Simulation summary

Formula & Symmetry & Functional & Result \\
\hline
Bi1 F7 Sb1 & P1, triclinic & HSE06 hybrid DFT & magnetic moment 0.00 Bohr magnetons per atom \\
beta-strontium hafnium sulfide & - & HSE06 hybrid DFT & calculated smallest valence-to-conduction band separation at the same k-point 2.31 eV \\
Li2MnHfO4 & P41 & r²SCAN+U & bulk modulus 85 GPa \\
N2 Ni1 W1 & P6$_3$/mmc, hexagonal & r2SCAN meta-GGA & heat of formation -0.33 eV/atom \\